| Formula | Space group | Theory | Energy relative to the composition-weighted average of B4AlSb5 and B4AlAs5 in their Cm forms [meV atom⁻¹] |
|---|---|---|---|
| B4AlSb3As2 | No. 44 | DFT-PBE | 30.84 |